First-principles data

Crystal, System, Theory, Remark, Result
"(0001) surface of AlN, hydrogen-terminated away from the reaction site", "reaction AlCl3(g) + NH2* → NH(AlCl2)* + HCl(g) (exchange with a surface group; the two bonds swap partners) at a surface Al atom, θ(H) = 3/4, H adsorbed on a neighbouring Al atom, in-plane cell area 1.00 nm²", r2SCAN+rVV10, the surface rearranged as it relaxed, zero-point correction to the reaction energy (from the separated reactants to the separated products) -0.16 eV
bare RuO2(110), "reaction Ti(NMe2)4 → Ti(NMe2)3* + NMe2* (dissociative adsorption), 1.18 nm² cell", r2SCAN+rVV10, other bonds change too; r2SCAN+rVV10's magnetism here may be an artefact, zero-point correction to the reaction energy (from the separated reactants to the product) -0.02 eV